First-principles data

AuBr2Na [R-3m, No. 166], at 1 GPa by r²SCAN → volume per atom 24.4 Å³/atom